Calculated properties

1. NaAg(NO2)2 in Cm: r2SCAN meta-GGA calculated VBM–CBM gap 2.13 eV
2. MoMnN₂ in Pbcm: r2SCAN meta-GGA calculated VBM–CBM gap 0.61 eV